Calculations on LaIrGe2 (Cmcm) with rev-vdW-DF2 yield a computed band gap of 0.0 eV. With r2SCAN+D3(BJ), we obtain for an atomically thin sheet of TeAsCl (P3m1) (3L) a mean distance to the nearest neighbour of 2.743 Å, a height between the outermost atoms of 15.74 Å and a mean spacing of the layers of 6.295 Å. With optB88-vdW, we obtain for Ni7Ge (Fm-3m) a density of states within about 0.4 eV of the Fermi level of 1.291 states/eV per atom, a spin polarisation near the Fermi level of -36.95 % and a largest spin moment on one atom of 0.519 μB. Calculations on a C_i^0 center in CaPt6B2 (P-31m) (27-atom supercell, referenced to the pure elements) with rMS-RPBEl (remark: doubtful: it includes the strain energy of another functional's geometry) yield a formation energy of 2.1 eV. Calculations on the (0 1 0) ScNiP surface (Pnma) (thickness t = 5.6 Å) with GGA-PBEsol yield a work function of 4.0 eV. Calculations on the (110) surface of Y3ScIn4 (P4/mmm) (12.9 Å film) with GGA-PBEsol yield a computed band gap of 0.0 eV. With HSE, we obtain for a Si_Ge center in Cu2GeS3 (Imm2) (site fraction 1/5) a density of states within about 0.4 eV of the Fermi level of 0.010 states/eV per atom. With r2SCAN+SOC, we obtain for the (1 0 0) Pt4Ag5 surface (I4/mmm) (thickness t = 8.5 Å) a work function of 4.5 eV. Calculations on the (10-11) Ta2C surface (P-31m) (thickness t = 10.1 Å) with GGA-PBEsol yield a work function of 3.4 eV. Calculations on an As_Se center (site 4 of 5) in CdHg3ZnSe5 (Imm2) (site fraction 1/15) with WC (remark: doubtful: it includes the strain energy of another functional's geometry) yield a substitution energy of 1.7 eV. Calculations on a Rh_Ni center in γ-Ni2SiO4 (site fraction 1/16) with r²SCAN (remark: doubtful) yield a lattice constant a of 8.066 Å, a mean distance from the doped site to its 6 nearest neighbours of 2.139 Å and a change in volume per atom of 0.899 %. Calculations on a Ga_Al center in B2 PdAl (site fraction 1/16) with HSE yield a density of states within about 0.4 eV of the Fermi level of 0.283 states/eV per atom. Calculations on a neutral Ge vacancy in NaGeCl3 (R3c) (30-atom cell, from the pure elements) with LDA (remark: doubtful: it includes the strain energy of another functional's geometry) yield a formation energy of 1.3 eV. Calculations on La2PtGa (P21/m) with LDA yield a density of states within about 0.2 eV of the Fermi level of 0.957 states/eV per atom. Calculations on MnFe2Co9 (P4/mmm) with GGA-PBEsol yield a density of states within about 0.4 eV of the Fermi level of 1.288 states/eV per atom, a spin polarisation near the Fermi level of -27.62 %, a shear modulus (Hill average) of 110.0 GPa, a Young's modulus (Hill average) of 284.6 GPa, an elastic constant C11 of 432.9 GPa and an elastic constant C12 of 80.08 GPa. Calculations on MgBeSi2P4 (I-4) with PET-OMAD-S (machine-learned potential) yield a formation energy of -0.4 eV/atom.